DFT results

anatase TiO2 with 1 Sr for Ti and 1 O vacancy in 12 formula units, lowest arrangement found, stress-free, space group P1 by r²SCAN+rVV10 (remark: not checked against measurements; the anatase cell is partly reconstructed) → shortest lattice constant 3.499 Å, middle lattice constant 3.708 Å, longest lattice constant 10.808 Å, volume per formula unit 35.01 Å³, largest displacement from an ideal site 1.07 Å
anatase TiO₂ co-doped with 1 P on Ti and 1 N on O sites per 16 formula units, stress-free P1 structure, lowest-energy arrangement identified by r²SCAN+rVV10 (remark: not checked against measurements) → shortest lattice constant 3.738 Å, middle lattice constant 3.799 Å, longest lattice constant 9.613 Å, volume per formula unit 34.12 Å³, largest displacement from an ideal site 0.62 Å